Computed values

formula	symmetry	functional	remark	result
MnMoN2	Pbcm	r2SCAN	-	phonon cutoff frequency 679 1/cm; mean vibrational frequency 379 1/cm; Debye temperature θD from the average phonon frequency 727 K; widest phononic band gap 99 1/cm; vibrational zero-point energy 70.5 meV atom⁻¹; constant-volume specific heat capacity at 298 K 0.415 J/g·K
Pr2SiO4(CN2)	P-1	r2SCAN	-	phonon cutoff frequency 2130 1/cm; maximum ωLO(Γ) 2130 1/cm; mean vibrational frequency 473 1/cm; Debye temperature θD from the average phonon frequency 907 K; widest phononic band gap 716 1/cm; vibrational zero-point energy 88.0 meV atom⁻¹
BaCrAsO6	P312	r2SCAN+U	-	phonon cutoff frequency 744 1/cm; maximum ωLO(Γ) 737 1/cm; mean vibrational frequency 390 1/cm; Debye temperature θD from the average phonon frequency 748 K; widest phononic band gap 38 1/cm; vibrational zero-point energy 72.5 meV atom⁻¹
BiCo2BP2O10	P21/m	r2SCAN+U	-	phonon cutoff frequency 1170 1/cm; maximum ωLO(Γ) 1170 1/cm; mean vibrational frequency 491 1/cm; Debye temperature θD from the average phonon frequency 942 K; widest phononic band gap 85 1/cm; vibrational zero-point energy 91.3 meV atom⁻¹
Lu2Ru2O7	Fd-3m	r2SCAN	may be too low, without LO-TO splitting	phonon cutoff frequency 737 1/cm
Ti3VC4	Cmmm	r2SCAN	-	phonon cutoff frequency 766 1/cm; mean vibrational frequency 443 1/cm; Debye temperature θD from the average phonon frequency 850 K; widest phononic band gap 32 1/cm; vibrational zero-point energy 82.4 meV atom⁻¹; constant-volume specific heat capacity at 298 K 0.563 J/g·K
AuAsSe	Cm	r2SCAN+rVV10	-	phonon cutoff frequency 252 1/cm; mean vibrational frequency 138 1/cm; Debye temperature θD from the average phonon frequency 265 K; widest phononic band gap 20 1/cm; vibrational zero-point energy 25.7 meV atom⁻¹; constant-volume specific heat capacity at 298 K 0.204 J/g·K
TiAs2O7	P21/c	r2SCAN	-	phonon cutoff frequency 1011 1/cm; maximum ωLO(Γ) 1004 1/cm; mean vibrational frequency 424 1/cm; Debye temperature θD from the average phonon frequency 813 K; widest phononic band gap 185 1/cm; vibrational zero-point energy 78.8 meV atom⁻¹
PdP2O6	Pmna	r2SCAN	-	phonon cutoff frequency 1303 1/cm; maximum ωLO(Γ) 1293 1/cm; mean vibrational frequency 531 1/cm; Debye temperature θD from the average phonon frequency 1018 K; widest phononic band gap 84 1/cm; vibrational zero-point energy 98.7 meV atom⁻¹
AgAsSe2	P4mm	r2SCAN	has imaginary modes; may be too low, without LO-TO splitting	phonon cutoff frequency 269 1/cm
SnGe2Te3	Immm	r2SCAN+rVV10	has imaginary modes; may be too low, without LO-TO splitting	phonon cutoff frequency 162 1/cm
CaIr2Ge2	I4/mmm	r2SCAN	-	phonon cutoff frequency 279 1/cm; mean vibrational frequency 169 1/cm; Debye temperature θD from the average phonon frequency 324 K; widest phononic band gap 45 1/cm; vibrational zero-point energy 31.4 meV atom⁻¹; constant-volume specific heat capacity at 298 K 0.206 J/g·K